* monoclinic CdGe₂Hg₃Te₈ (No. 5): r2SCAN+rVV10 (remark: doubtful: it includes the strain energy of another functional's geometry) energy of mixing from Hg2GeTe4 and Cd2GeTe4 in the I-42m structure 0.614 meV/atom